With DFT-PBEsol, we obtain for polar Pca2₁ Hf0.5Zr0.5O2 with cation-site La and anion-site H fractions of 3.12% and 1.56% respectively (mechanically free, single Zr16Hf15LaO63H SQS, monodomain, long axis as 1, polarization as 3, sign of P taken from the fluorite reference) (remark: not checked against measurements) an elastic constant C11 of 363 GPa, an elastic constant C22 of 376 GPa, an elastic constant C33 of 365 GPa, an elastic constant C23 of 127 GPa, an elastic constant C13 of 113 GPa and an elastic constant C12 of 146 GPa.
Calculations on wurtzite-type ZnS with calcium substituted on 33.3% of the cation sites (zero stress, one Zn32Ca16S48 special quasirandom structure (SQS), single-domain) with DFT (LDA) (remark: not checked against measurements) yield an elastic constant C11 of 72 GPa, an elastic constant C12 of 40 GPa, an elastic constant C13 of 30 GPa, an elastic constant C33 of 73 GPa and an elastic constant C44 of 18 GPa.
Calculations on the polar Pca2₁ phase of HfO2 doped with N on 3.12% of anion sites and compensated by vacancies on 1.56% of O sites (single-domain (001)-oriented film, -2% biaxial strain, Hf32O61N2 supercell, axis 1 along the long axis, axis 3 along the polarization referenced to fluorite) with DFT (r2SCAN) (remark: not checked against measurements) yield an elastic constant C11 of 466 GPa, an elastic constant C22 of 425 GPa, an elastic constant C33 of 450 GPa, an elastic constant C23 of 158 GPa, an elastic constant C13 of 142 GPa and an elastic constant C12 of 201 GPa.
Calculations on polar orthorhombic (Pca21) HfO2 with Mg on 6.25% of the cation sites and Nb on 12.5% of the cation sites (stress-free, one quasi-random Hf26Nb4Mg2O64 cell, single domain, axis 1 the long one and 3 along the polarization as counted from fluorite) with DFT-PBEsol (remark: not checked against measurements) yield an elastic constant C11 of 349 GPa, an elastic constant C22 of 375 GPa, an elastic constant C33 of 371 GPa, an elastic constant C23 of 122 GPa, an elastic constant C13 of 100 GPa and an elastic constant C12 of 133 GPa.
With hybrid DFT (HSE06), we obtain for B4 AlN with 2.08% As occupancy of the anion site (Al48N47As supercell, cell relaxed to zero stress, no domain walls) (remark: not checked against measurements) an elastic constant C11 of 393 GPa, an elastic constant C12 of 138 GPa, an elastic constant C13 of 107 GPa, an elastic constant C33 of 369 GPa and an elastic constant C44 of 118 GPa.
Calculations on Ca-substituted polar orthorhombic Hf0.25Zr0.75O2 with Ca on 6.25% of cation sites and 3.12% of the O sites vacant to compensate it (mechanically free, single Zr23Hf7Ca2O62 SQS, monodomain, long axis as 1, polarization as 3, sign of P taken from the fluorite reference) with DFT (r2SCAN) (remark: not checked against measurements) yield an elastic constant C11 of 333 GPa, an elastic constant C22 of 362 GPa, an elastic constant C33 of 369 GPa, an elastic constant C23 of 124 GPa, an elastic constant C13 of 107 GPa and an elastic constant C12 of 134 GPa.
With hybrid DFT (HSE06), we obtain for Ba-substituted polar orthorhombic Hf0.25Zr0.75O2 with Ba on 3.12% of cation sites and 1.56% of the O sites vacant to compensate it (mechanically free, single Zr24Hf7BaO63 SQS, monodomain, long axis as 1, polarization as 3, sign of P taken from the fluorite reference) (remark: not checked against measurements) an elastic constant C11 of 335 GPa, an elastic constant C22 of 370 GPa, an elastic constant C33 of 374 GPa, an elastic constant C23 of 120 GPa, an elastic constant C13 of 95 GPa and an elastic constant C12 of 124 GPa.